Q: What does r2SCAN+U give for double perovskite Ca2CoTaO6?
A: The formation enthalpy is -2.87 eV atom⁻¹.

Q: What does r²SCAN give for NiPt2 (Pnma)?
A: The formation enthalpy is -0.10 eV atom⁻¹.